Within r²SCAN, the (010) surface plane of Ba2PtAs2 (C2/m) (slab thickness = 4.3 Å) is found to have a calculated smallest direct gap of 0.598 eV.
The (110) surface plane of KSrRhH6 (F-43m) (slab thickness = 5.4 Å) was studied in HSE, where its calculated smallest direct gap equals 4.694 eV.